Simulation summary

cupric bisulfate (P2_1/c, No. 14) was studied in r²SCAN, where its shortest H–O distance equals 1.00 Å, its shortest S–O distance equals 1.45 Å and its shortest Cu–O distance equals 1.95 Å.
Within r²SCAN, La3NiGa3 (C2/m, No. 12) is found to have a shortest Ni–Ga distance of 2.48 Å, a Ga–Ga nearest-neighbor distance of 2.59 Å and a shortest La–Ga distance of 3.09 Å.
Pt3As2 (C2/c, No. 15) was studied in r²SCAN, where its shortest Pt–As distance equals 2.44 Å.
Ba4Tb2Cd3S10 (Cmc2_1, No. 36) was studied in r2SCAN+rVV10, where its shortest Cd–S distance equals 2.43 Å, its shortest Tb–S distance equals 2.75 Å and its shortest Ba–S distance equals 3.08 Å.